DFT results

With r²SCAN+rVV10, we obtain for CsAuF3 (space group I4/mmm) a net moment of 0.00 μB/atom.
Calculations on trigonal Ba$_{2}$NiPdO$_{6}$ (space group No. 164) with r²SCAN+U yield a net moment of 0.00 μB/atom.
With r²SCAN, we obtain for delafossite CuGaO2 (space group R-3m) a net moment of 0.00 μB/atom.
With r²SCAN, we obtain for hexagonal ScVC$_{2}$ (space group No. 187) a net moment of 0.00 μB/atom.
With r²SCAN+rVV10, we obtain for monoclinic Cs$_{2}$CdPb$_{4}$ (space group No. 5) a net moment of 0.00 μB/atom.
Calculations on LiSi8 (space group I-42m) with r²SCAN yield a net moment of 0.00 μB/atom.
With GGA-PBEsol, we obtain for RbKO (space group F-43m) a net moment of 0.00 μB/atom.
With HSE, we obtain for CuZnP (space group F-43m) a net moment of 0.00 μB/atom.
With r²SCAN+rVV10, we obtain for monoclinic TlSrPS$_{4}$ (space group No. 11) a net moment of 0.00 μB/atom.
With HSE06+D3, we obtain for rhombohedral In$_{3}$AsSe$_{3}$ (space group No. 160) a net moment of 0.00 μB/atom.
Calculations on KNaAl2Se4 (space group P4/mcc) with r²SCAN+rVV10 yield a net moment of 0.00 μB/atom.
Calculations on SmZrF7 (space group P21/c) with r²SCAN (remark: 4f moments left out) yield a net moment of 0.00 μB/atom.
With vdW-DF-cx, we obtain for InTaS2 (space group P63/mmc) a net moment of 0.00 μB/atom.
Calculations on rhombohedral Sc$_{2}$B$_{3}$ (space group No. 166) with r²SCAN yield a net moment of 0.00 μB/atom.
With GGA-PBE, we obtain for rhombohedral HfTi$_{2}$InB$_{2}$ (space group No. 160) a net moment of 0.00 μB/atom.
With r²SCAN+rVV10, we obtain for tetragonal KUO$_{3}$F (space group No. 107) a net moment of 0.00 μB/atom.
With r²SCAN, we obtain for orthorhombic SrMg$_{2}$Pd (space group No. 63) a net moment of 0.00 μB/atom.
With rev-vdW-DF2, we obtain for rhombohedral GeCl$_{3}$ (space group No. 148) a net moment of 0.00 μB/atom.
Calculations on tetragonal SrCaPb$_{2}$S$_{4}$ (space group No. 99) with r²SCAN yield a net moment of 0.00 μB/atom.
With r²SCAN, we obtain for LaRuH5 (space group Immm) a net moment of 0.00 μB/atom.
With GGA-PBE, we obtain for orthorhombic YScPt (space group No. 62) a net moment of 0.00 μB/atom.
Calculations on tetragonal Rh$_{2}$CuSb (space group No. 139) with r²SCAN+rVV10 yield a net moment of 0.00 μB/atom.
With HSE, we obtain for tetragonal Zn$_{6}$SiO$_{8}$ (space group No. 121) a net moment of 0.00 μB/atom.
Calculations on hexagonal BaSi$_{2}$ (barium disilicide) (space group No. 191) with r²SCAN+rVV10 yield a net moment of 0.00 μB/atom.
Calculations on cubic La$_{3}$Lu (space group No. 221) with r²SCAN yield a net moment of 0.00 μB/atom.
With r²SCAN, we obtain for tetragonal LuZn$_{3}$Ga (space group No. 107) a net moment of 0.00 μB/atom.
With r²SCAN+rVV10, we obtain for PdIBr (space group Pc) a net moment of 0.00 μB/atom.
Calculations on trigonal InGeI$_{4}$F$_{2}$ (space group No. 143) with r²SCAN+rVV10 yield a net moment of 0.00 μB/atom.
Calculations on rhombohedral SrSn$_{3}$ (space group No. 160) with r²SCAN yield a net moment of 0.00 μB/atom.
Calculations on LiSrBi2I (space group P4/nmm) with rev-vdW-DF2 yield a net moment of 0.00 μB/atom.
With r²SCAN, we obtain for orthorhombic LiLaSn$_{2}$ (space group No. 63) a net moment of 0.00 μB/atom.
With HSE, we obtain for tetragonal Sr$_{2}$ScPO$_{2}$ (space group No. 139) a net moment of 0.00 μB/atom.